{"compound": "hexagonal SiC", "space_group": "P6_3mc, no. 186", "system": "cleavage along the (10-10) plane, 6H polytype, a cut that shares one atomic plane's atoms between the two sides, with Si and C outermost on both sides", "method": "r²SCAN", "remark": "this cut was chosen for its relaxed work, and a flat one may break fewer bonds", "normal traction Tn at rigid opening δ = 0.15 Å [GPa]": 33.9, "normal traction Tn at rigid opening δ = 0.3 Å [GPa]": 50.3, "normal traction Tn at rigid opening δ = 0.45 Å [GPa]": 56.4, "normal traction Tn at rigid opening δ = 0.54 Å [GPa]": 57.2, "normal traction Tn at rigid opening δ = 0.6 Å [GPa]": 57.0, "normal traction Tn at rigid opening δ = 0.8 Å [GPa]": 53.4}
{"compound": "hexagonal AlN", "space_group": "P6_3mc, no. 186", "system": "(10-10) cleavage through a layer of substitutional C on Al sites, wurtzite, 1.62 C atoms/nm² (1 per 4 primitive surface cells), charge-neutral supercell, cleaved across an interlayer spacing of 1.79 Å, both faces terminated by Al and N", "method": "r²SCAN", "normal traction Tn at rigid opening δ = 2.2 Å [GPa]": 5.41}
{"compound": "hexagonal Ru", "space_group": "P6_3/mmc, no. 194", "system": "(0001) cleavage through a layer of substitutional Pb on Ru sites, Pb areal density 3.95 nm⁻², i.e. 1 per 4 in-plane primitive cells, uncharged cell, interlayer spacing 2.13 Å at the cut", "method": "r²SCAN", "remark": "r2SCAN probably overstates the clean faces' magnetism", "normal traction Tn at rigid opening δ = 2.2 Å [GPa]": 5.40}
{"compound": "hexagonal Co", "space_group": "P6_3/mmc, no. 194", "system": "(0001) cleavage through a layer of substitutional Pt on Co sites, Pt areal density 4.78 nm⁻², i.e. 1 per 4 in-plane primitive cells, uncharged cell, interlayer spacing 1.98 Å at the cut", "method": "PBEsol", "normal traction Tn at rigid opening δ = 2.2 Å [GPa]": 5.20}
{"compound": "tetragonal IrO2", "space_group": "P4_2/mnm, no. 136", "system": "cleavage along the (101) plane, rutile form, two oxygen-terminated surfaces, layer spacing at the cut 0.99 Å before cleavage", "method": "r²SCAN", "normal traction Tn at rigid opening δ = 1.05 Å [GPa]": 20.0, "normal traction Tn at rigid opening δ = 1.4 Å [GPa]": 10.0, "normal traction Tn at rigid opening δ = 1.9 Å [GPa]": 3.88, "normal traction Tn at rigid opening δ = 2.6 Å [GPa]": 1.15, "normal traction Tn at rigid opening δ = 3.6 Å [GPa]": 0.16}
{"compound": "cubic Cu3Au", "space_group": "Pm-3m, no. 221", "system": "cleavage along the (100) plane, L1₂ structure, cleaved between planes 1.87 Å apart, pure Cu termination on one face and mixed Cu–Au on the other", "method": "r²SCAN", "normal traction Tn at rigid opening δ = 0.15 Å [GPa]": 11.8, "normal traction Tn at rigid opening δ = 0.3 Å [GPa]": 17.8, "normal traction Tn at rigid opening δ = 0.45 Å [GPa]": 20.5, "normal traction Tn at rigid opening δ = 0.56 Å [GPa]": 21.1, "normal traction Tn at rigid opening δ = 0.6 Å [GPa]": 21.0, "normal traction Tn at rigid opening δ = 0.8 Å [GPa]": 19.5}
{"compound": "rhombohedral Al2O3", "space_group": "R-3c, no. 167", "system": "cleavage along the (01-11) plane, corundum-type structure, a corrugated cut whose sides interlock by 0.44 Å, with O outermost on both sides", "method": "r²SCAN", "remark": "this cut was chosen for its relaxed work, and a flat one may break fewer bonds", "normal traction Tn at rigid opening δ = 0.15 Å [GPa]": 31.0, "normal traction Tn at rigid opening δ = 0.3 Å [GPa]": 45.1, "normal traction Tn at rigid opening δ = 0.45 Å [GPa]": 49.4, "normal traction Tn at rigid opening δ = 0.6 Å [GPa]": 48.1, "normal traction Tn at rigid opening δ = 0.8 Å [GPa]": 42.2, "normal traction Tn at rigid opening δ = 1.05 Å [GPa]": 32.9}
{"compound": "Pd2Al3", "space_group": "P-3m1", "system": "cleavage on the (01-12) plane, D513 structure, cut between atomic planes 1.93 Å apart, with Pd and Al outermost on both sides", "method": "r²SCAN", "remark": "the indices depend on the axes' setting, which may be turned 180° about c from the usual one", "normal traction Tn at rigid opening δ = 0.15 Å [GPa]": 11.7, "normal traction Tn at rigid opening δ = 0.3 Å [GPa]": 18.4, "normal traction Tn at rigid opening δ = 0.45 Å [GPa]": 21.6, "normal traction Tn at rigid opening δ = 0.6 Å [GPa]": 22.3, "normal traction Tn at rigid opening δ = 0.8 Å [GPa]": 21.1, "normal traction Tn at rigid opening δ = 1.05 Å [GPa]": 18.0}
{"compound": "Sc", "space_group": "P63/mmc", "system": "cleavage on the (10-10) plane, cut between atomic planes 1.92 Å apart", "method": "r²SCAN", "remark": "a lower, probably false magnetic state was set aside", "normal traction Tn at rigid opening δ = 0.15 Å [GPa]": 4.67, "normal traction Tn at rigid opening δ = 0.3 Å [GPa]": 7.70, "normal traction Tn at rigid opening δ = 0.45 Å [GPa]": 9.55, "normal traction Tn at rigid opening δ = 0.6 Å [GPa]": 10.8, "normal traction Tn at rigid opening δ = 0.8 Å [GPa]": 11.8, "normal traction Tn at rigid opening δ = 0.98 Å [GPa]": 12.1}
{"compound": "cubic TiN", "space_group": "Fm-3m, no. 225", "system": "(100) cleavage through a layer of substitutional Mn on Ti sites, Mn sheet, 2.79 per nm² or 1 per 4 primitive cells of the plane, charge-balanced cell, separation between atomic planes 2.12 Å apart, outermost atoms Ti and N on either side", "method": "r²SCAN", "normal traction Tn at rigid opening δ = 0.25 Å [GPa]": 27.1, "normal traction Tn at rigid opening δ = 0.38 Å [GPa]": 29.2, "normal traction Tn at rigid opening δ = 0.45 Å [GPa]": 28.9, "normal traction Tn at rigid opening δ = 0.65 Å [GPa]": 25.1, "normal traction Tn at rigid opening δ = 0.9 Å [GPa]": 18.2, "normal traction Tn at rigid opening δ = 1.4 Å [GPa]": 7.88}
{"compound": "Rh", "space_group": "Fm-3m", "system": "cleavage through a sheet of Fe on Rh sites in the (111) plane, 4.0 Fe per nm² or 1 per 4 primitive cells of the plane, neutral cell, cut between atomic planes 2.19 Å apart", "method": "r²SCAN", "remark": "r2SCAN probably overstates the clean faces' magnetism", "normal traction Tn at rigid opening δ = 0.25 Å [GPa]": 28.5, "normal traction Tn at rigid opening δ = 0.45 Å [GPa]": 33.9, "normal traction Tn at rigid opening δ = 0.65 Å [GPa]": 32.2, "normal traction Tn at rigid opening δ = 0.9 Å [GPa]": 26.8, "normal traction Tn at rigid opening δ = 1.4 Å [GPa]": 15.3, "normal traction Tn at rigid opening δ = 2.2 Å [GPa]": 5.17}
{"compound": "TaN", "space_group": "P-6m2", "system": "cleavage through a sheet of interstitial C in the (10-10) plane, WC-type structure, 2.95 C per nm² or 1 per 4 primitive cells of the plane, neutral cell, cut between atomic planes 1.70 Å apart, with N outermost on one side and Ta on the other", "method": "r²SCAN", "remark": "r2SCAN probably overstates the clean faces' magnetism", "normal traction Tn at rigid opening δ = 0.25 Å [GPa]": 52.6, "normal traction Tn at rigid opening δ = 0.41 Å [GPa]": 58.6, "normal traction Tn at rigid opening δ = 0.45 Å [GPa]": 58.4, "normal traction Tn at rigid opening δ = 0.65 Å [GPa]": 51.2, "normal traction Tn at rigid opening δ = 0.9 Å [GPa]": 31.3, "normal traction Tn at rigid opening δ = 1.4 Å [GPa]": 7.72}
{"compound": "cubic CoSi2", "space_group": "Fm-3m, no. 225", "system": "(111) cleavage through a layer of substitutional Mn on Co sites, fluorite prototype, 2.05 Mn/nm² or 1 per 4 primitive cells in the plane, uncharged cell, cleavage between planes with d = 1.53 Å, Si outermost on both fracture surfaces", "method": "r²SCAN", "normal traction Tn at rigid opening δ = 0.25 Å [GPa]": 26.9, "normal traction Tn at rigid opening δ = 0.45 Å [GPa]": 30.1, "normal traction Tn at rigid opening δ = 0.65 Å [GPa]": 27.2, "normal traction Tn at rigid opening δ = 0.9 Å [GPa]": 21.1, "normal traction Tn at rigid opening δ = 1.4 Å [GPa]": 8.59, "normal traction Tn at rigid opening δ = 2.2 Å [GPa]": 1.92}
{"compound": "hexagonal MoSi2", "space_group": "P6_222, no. 180", "system": "cleavage along the (0001) plane, C40, Mo–Si/Mo–Si cleavage, interplanar distance 2.19 Å at the cut", "method": "r²SCAN", "remark": "treated as a metal, though r2SCAN gives it a small gap", "normal traction Tn at rigid opening δ = 0.15 Å [GPa]": 21.0, "normal traction Tn at rigid opening δ = 0.3 Å [GPa]": 31.8, "normal traction Tn at rigid opening δ = 0.45 Å [GPa]": 35.4, "normal traction Tn at rigid opening δ = 0.5 Å [GPa]": 35.6, "normal traction Tn at rigid opening δ = 0.6 Å [GPa]": 34.9, "normal traction Tn at rigid opening δ = 0.8 Å [GPa]": 31.2}
{"compound": "CuAu", "space_group": "P4/mmm", "system": "cleavage on the (001) plane, L10 structure, cut between atomic planes 1.79 Å apart, with Cu outermost on one side and Au on the other", "method": "r²SCAN", "normal traction Tn at rigid opening δ = 0.15 Å [GPa]": 9.56, "normal traction Tn at rigid opening δ = 0.3 Å [GPa]": 15.4, "normal traction Tn at rigid opening δ = 0.45 Å [GPa]": 18.4, "normal traction Tn at rigid opening δ = 0.6 Å [GPa]": 19.0, "normal traction Tn at rigid opening δ = 0.8 Å [GPa]": 17.8, "normal traction Tn at rigid opening δ = 1.05 Å [GPa]": 14.7}
{"compound": "orthorhombic P", "space_group": "Cmce, no. 64", "system": "cleavage along the (010) plane, A17 structure, setting a < c < b, interplanar spacing at the cut 3.22 Å", "method": "r2SCAN+rVV10", "normal traction Tn at rigid opening δ = 0.15 Å [GPa]": 1.09, "normal traction Tn at rigid opening δ = 0.3 Å [GPa]": 1.72, "normal traction Tn at rigid opening δ = 0.45 Å [GPa]": 2.07, "normal traction Tn at rigid opening δ = 0.6 Å [GPa]": 2.19, "normal traction Tn at rigid opening δ = 0.64 Å [GPa]": 2.20, "normal traction Tn at rigid opening δ = 0.8 Å [GPa]": 2.14}